Computed values

Calculations on UPaAs4 (P4mm, no. 99) with r²SCAN yield a ρλ along the worst axis of 94.2 ×10⁻¹⁶ Ω m².